Computed values

crystal; space group; case; expt.; functional; remark; result
indium monoarsenide (InAs); P63mc, no. 186; at the lattice parameters of InSb; unstrained InAs (F-43m): shear modulus 28 GPa, Young's modulus 76 GPa (polycrystal); PET-OMat-S+D3(BJ) (machine-learned potential); -; "modulus of rigidity (Hill average) 21.52 GPa; Young's modulus (Voigt–Reuss–Hill average) 45.59 GPa; elastic stiffness constant C11 47.30 GPa; elastic stiffness constant C12 4.46 GPa; elastic stiffness constant C13 -0.47 GPa; elastic stiffness constant C33 53.49 GPa"
FeHf5Mn4; P4/mmm, no. 123; -; -; r²SCAN; doubtful; orbital contribution to the magnetic moment of the most magnetic element -0.077 Bohr magnetons
Ca2CoPtN; P4/mmm; -; -; PBEsol+DMFT; -; "maximum long-time d-shell magnetic moment in the paramagnetic phase 1.485 Bohr magnetons; instantaneous d-shell moment (maximum over sites) 1.882 Bohr magnetons"
AuBaScTe3; Cmcm, no. 63; -1.6% isotropic strain within the (001) plane; -; GGA-PBEsol; -; volume 28.4 Å3/atom
Ni2NpSi2; I4/mmm, no. 139; -; -; WC; -; "electronic DOS in a window of about ±0.4 eV centered on the Fermi energy 1.636 states/eV per atom; largest local magnetic moment (spin contribution) 3.249 Bohr magnetons"
C24H18N6; P-1, no. 2; at p = 0.5 GPa; -; PET-OMAD-S+D3(BJ) (machine-learned potential); -; minimum optical phonon frequency ω_min at the Γ point (imaginary modes negative) 37.58 1/cm
GeIr2Ni2Si; P4mm, no. 99; -; -; r2SCAN-L; -; volume 12.9 Å3/atom
IrMgIn3; Pm-3m; -; -; AM05; doubtful: it includes the strain energy of another functional's geometry; E_form 0.08 eV per atom
Ba2CuNi3P8; P-4m2; -3.6% uniaxial strain along [110], other dimensions held; -; GAM; -; calculated band gap Eg 0.00 eV
H6K2NiPd; P-3m1, no. 164; -; -; r²SCAN; -; "electronic DOS in a window of about ±0.2 eV centered on the Fermi energy 0.056 states/eV per atom; modulus of rigidity (Hill average) 15.42 GPa; Young's modulus (Voigt–Reuss–Hill average) 39.58 GPa; elastic stiffness constant C11 42.50 GPa; elastic stiffness constant C12 14.02 GPa; elastic stiffness constant C13 6.96 GPa"
LiS2Sm; R-3m, no. 166; -; -; r²SCAN; -; volume 21.4 Å3/atom
CCrN2Nb2; P-3m1, no. 164; -; -; AM05; -; net magnetization 0.45 μ_B/atom